First-principles data

r²SCAN+rVV10 run on amorphous SiO2 with 4.1 OH/nm², reaction O-[C3H9Si]* + AlMe2(OiPr) → O-AlMe(OiPr)* + [C3H9Si]Me (AlMe2(OiPr) = isopropoxodimethylaluminium) at a full inhibitor layer of (dimethylamino)trimethylsilane (bound by SiMe3(NMe2) + H* → SiC3H9* + C2H7N; 2.8 per nm²), surface cell area 1.45 nm² (remark: one patch of a glass that a learned potential made; the slab has a lower form) finished: Bader charge of the reacting O atom at the transition state = -1.70 e, Bader charge of the reacting Si atom at the transition state = 2.85 e, Bader charge of the reacting Al atom at the transition state = 2.48 e, Bader charge of the reacting C atom at the transition state = -0.71 e
r²SCAN+rVV10 run on monoclinic-phase HfO2(-111) with no adsorbates, reaction Hf(NMe2)3* → Hf(NMe2)2* + NMe2* (further dissociation; following Hf(NMe2)4 → Hf(NMe2)3* + NMe2*; the grafted Hf is bonded to three O of the surface), 1.31 nm² supercell finished: Bader charge of the reacting O atom at the transition state = -1.38 e, Bader charge of the reacting Hf atom at the transition state = 2.56 e, Bader charge of the reacting N atom at the transition state = -1.22 e